Calculated properties

Crystal & Space group & System & Theory & Remark & Result \\
\hline
sapphire (alumina) & - & complex formed by a C substitutional on O and a Si substitutional on Al, C1-symmetric defect with net charge -1 & HSE06 at r²SCAN's lattice & - & C–Si bond length at the defect 1.727 Å \\
SrTiO$_{3}$–BaZrO$_{3}$ perovskite superlattice with (001) orientation & - & 1 and 1 cation planes in turn, stress-free, space group Pc, pseudocubic axes a ≤ b & PBEsol on r²SCAN+rVV10 geometries & not checked against measurements & site-averaged aa component of the Ti Born effective charge tensor 5.58 e; average Born effective charge of Ti along the b axis 5.58 e; mean Z*$_{cc}$(Ti) 6.11 e; site-averaged aa component of the Zr Born effective charge tensor 6.10 e; average Born effective charge of Zr along the b axis 6.10 e; mean Z*$_{cc}$(Zr) 6.53 e \\
2D MoS$_{2}$ (one monolayer thick) after uptake of 2.9 O atoms per nm² & - & reaction 1/2 O2(g) → O(surface), periodic surface cell, 1.40 nm² in area & r²SCAN+rVV10 & not checked against measurements; this coverage is unstable against its neighbours, or a lower structure was missed & mean reaction energy between zero coverage and this coverage -0.52 eV; mean differential reaction energy over the coverage step from 0.7 per nm² to this coverage -0.51 eV \\
gas-phase dissociative electron attachment e⁻ + InMe(NiPr2) → InMe⁻ + NiPr2 & - & - & ωB97M-V//ωB97X-D3(BJ) & not checked against measurements & thermochemical onset at 0 K 0.93 eV \\
amorphous In-Ga oxide (In:Ga = 3:1) & - & In atom (bonded to 5 O at 2.04 to 2.57 Å), defect-free, quenched sample 4 & HSE06 on r²SCAN geometries & such values missed their lab check, which had only other elements; a learned potential made the glass; the sign means little, as η is near 1 & C_Q(¹¹⁵In) 373 MHz \\
monoclinic hafnium oxide & - & complex formed by a C substitutional on O and a Si substitutional on Hf, charge +1, spin 1/2, on the O site with 4 Hf at a mean 2.20 Å, about C1 symmetry, nucleus: Hf with 7 O at 2.02 to 2.30 Å, 3.19 Å from the atom with the most spin & HSE06 & this charge is never the stable one & net spin within the atom's Voronoi cell 0.006 electrons; integrated p spin density inside the atomic PAW sphere 0.001 electrons; d-projected spin magnetization within the atom's PAW sphere 0.005 electrons \\
zircon-type hafnium silicate & - & O vacancy defect, total magnetization (μB): 1 for q = -1, 0 for q = -2 & DD-r²SCAN & one charge is never the lowest (negative U); the spin is unsure; a lower electronic state was found & charge-state transition level (1-/2-) referenced to the VBM 7.16 eV; charge-state transition level (1-/2-) under the CBM 1.42 eV \\
the aqueous cleavage of the Ti-N bond of Ti(OH)3-NH2 (a cluster model of the oxidised surface of a nitride of Ti) by H3PO4 & - & 3 further explicit waters, etchant at 1 mol/L, a path on which the metal first binds the new group & B3LYP-D4/C-PCM & this method missed its lab check; the metal has fewer neighbors than in many solids, so may react far more easily than its film; the metal may hold too few waters; ωB97M-V's barriers on metals are below measured ones & G(top) − G(bottom) at 25 °C for the two points that set the ωB97M-V barrier 46.6 kJ/mol \\
SnF4(001) & - & reaction Sn* + F* + SiH4(g) → SnH* + SiH3F(g) at a top Sn atom (originally bonded to 6 F), 1.65 nm² cell & RPBE//r²SCAN+rVV10 & not checked against measurements; a state may be metastable & ligand uptake energy (negative = exothermic) -0.93 eV \\
ZrO$_{2}$:(Gd,F) in the polar Pca2₁ phase, 12.5% cation-site Gd and 6.25% anion-site F & - & mechanically free, single Zr$_{28}$Gd$_{4}$O$_{60}$F$_{4}$ SQS, monodomain, long axis as 1, polarization as 3, sign of P taken from the fluorite reference & r2SCAN & not checked against measurements & piezoelectric strain coefficient d$_{33}$ -1.8 pm/V; piezoelectric strain coefficient d$_{31}$ -3.4 pm/V; piezoelectric strain coefficient d$_{32}$ -2.2 pm/V; piezoelectric strain coefficient d$_{15}$ -3.2 pm/V; piezoelectric strain coefficient d$_{24}$ 8.6 pm/V; effective thin-film piezoelectric constant d33,f, clamped in plane, along c -3.55 pm/V \\
(CH$_{3}$)$_{3}$CNH$_{2}$/Al$_{3}$Ta(110) (Al-terminated) & - & - & rev-vdW-DF2 & - & change in zero-point vibrational energy (ZPVE) upon adsorption 0.06 eV; q$_{Bader}$(ads) -0.10 e; adsorption-induced work function change at a coverage of one adsorbate per 1.4 nm² -0.81 eV; largest harmonic frequency of the adsorbed species 3329 cm-1 \\
an isolated pair of neutral Ar and Ba atoms & - & lowest electronic state found, head-on collision, by centre-of-mass energy & scalar-relativistic PBE0 & not checked against measurements & minimum interatomic separation R$_{min}$ in a collision at 1000 eV 0.599 Å; minimum interatomic separation R$_{min}$ in a collision at 3000 eV 0.4087 Å \\
clean (110) surface of RuAl & - & C atom (bonded to H, C and N, and to Ru of the surface) of intact adsorbed pyridine, areal coverage of 1.00 per square nanometer & r²SCAN on r²SCAN+rVV10 geometries & - & atoms-in-molecules (AIM) charge on C in the ground state 0.10 e; QTAIM charge of C in the presence of the core hole, including the hole's charge -0.87 e; gain in QTAIM electron population of the adsorbate due to the core hole (exaggerates the charge transfer) 0.85 \\
InGaZnO$_{4}$ (amorphous, quench rate = 3 K/ps) & - & O atom (bonded to 3 In and 1 Ga; 2.70 Å from the defect) at an O vacancy (charge +2; the missing O was bonded to 1 In, 1 Ga and 2 Zn; nearest metals Zn at 2.1 Å, In at 2.2 Å, Zn at 2.3 Å, Ga at 2.6 Å and Ga at 3.6 Å) & LAK on r²SCAN geometries & such values missed their lab check; a learned potential made the glass; includes a lasting rearrangement of the glass & nuclear quadrupole coupling constant C_Q of ¹⁷O -3.41 MHz \\
the reactant complex of the gas-phase ligand exchange Mo(CH2CHCH2)Cp(CO)2 + Zn(C2H5)2 → Mo(C2H5)Cp(CO)2 + Zn(CH2CHCH2)(C2H5) & - & singlet & ωB97X-D3(BJ) & - & entropy relative to the separated reactants at 298 K and 1 bar -193.7 J/(mol K); molybdenum–zinc interatomic distance for the additional bond joining the reactants 2.62 Å; order of the additional molybdenum-zinc bond between the two reacting species from Mayer analysis 0.38; Hirshfeld fragment charge (first reactant) 0.03 e \\
trigonal Te & P3121 & interstitial Ti & r²SCAN+rVV10 & the spin is unsure; a lower state may be missing & number of unpaired electrons in the +3 charge state 1; number of unpaired electrons in the +1 charge state 1 \\
TaSi2 & P6222 & Si vacancy at the stacking fault on (0001), with a shift of 1/6[2-1-10] & PBEsol on r²SCAN geometries & not checked against measurements & segregation energy at the site closest to the fault plane (negative = bound) 0.096 eV \\
gas-phase ion-pair formation e⁻ + Ti(NH2)(NMe2) → Ti(NH2)⁺ + NMe2⁻ + e⁻ & - & - & CCSD(T)//ωB97X-D3(BJ) & not checked against measurements; a structure keeps a stray imaginary mode & thermochemical onset at 0 K 9.58 eV \\
strained Si(001)-2x1:H (+3.0% in-plane, negative for compression) & - & reaction Ge2H6(g) + H* → GeH3* + GeH4(g) (exchange with a surface group; the molecule's Ge atom gives one of its own H atoms to the leaving group, and takes the surface's) at a surface Si atom, slab model with a 2.51 nm² lateral cell & transition-state theory on ωB97M-V//r²SCAN+rVV10 with a CCSD(T) cluster correction & not checked against measurements & log10(k/s⁻¹) from the adsorbed state at 800 °C 5.3; log10(k/s⁻¹) from the adsorbed state at 1000 °C 6.7 \\
short-circuited Pt(111)/wurtzite Al$_{0.67}$Sc$_{0.33}$N(0001)/Pt(111) capacitor & - & 8 cation planes thick, ordered alloy with zigzag chains of the rarer cation, fcc Pt strained to fit the film, abrupt single-domain model, with 1/3 N removed for each outermost cation at its top interface, polarized toward the top interface & RPBE on r²SCAN+rVV10 geometries & not checked against measurements; a band edge may be pinned at the Fermi level & out-of-plane E-field in the film (negative if depolarizing) -7.0 MV/cm \\
gas-phase dissociative electron attachment e⁻ + MoCpH(CO)3 → MoCp(CO)3 + H⁻ & - & - & r²SCAN-D4//ωB97X-D3(BJ) & not checked against measurements & thermochemical onset at 0 K 2.11 eV \\
gas-phase silylation Ni(CH2CHCH2)Cp + SiH4 → Ni(SiH3)Cp + CH3CHCH2 & - & - & PBE0-D3(BJ)//ωB97X-D3(BJ) & not checked against measurements & ΔH$_{r}$(T = 298 K) 55.0 kJ/mol \\
intermetallic Al$_{6}$Re & Cmcm & random vacancies on the Re sublattice, concentration 43% on the rhenium sublattice, 6.1 per 100 sites overall & r²SCAN on PBEsol geometries & the perfect host distorts too & approximate Al share of the projected DOS at the Fermi level 60 %; approximate Re share of the projected DOS at the Fermi level 40 % \\
reaction Al(N(CH3)2)* + H* → Al* + HN(CH3)2* on Al-terminated θ-CuAl2(001) & - & - & harmonic transition-state theory on r²SCAN+rVV10//rev-vdW-DF2 & the same calculation in rev-vdW-DF2 missed its lab check on barriers; the saddle is only one stage's, and another may be higher; DFT didn't follow the whole path & common logarithm of the rate constant of the forward reaction in s⁻¹ per site, at 200 °C and unit coverages 0.5; common logarithm of the rate constant of the forward reaction in s⁻¹ per site, at 300 °C and unit coverages 2.9; common logarithm of the rate constant of the forward reaction in s⁻¹ per site, at 400 °C and unit coverages 4.6; log10 of the reverse rate constant in s⁻¹ at 300 °C, per site at unit coverages 2.2 \\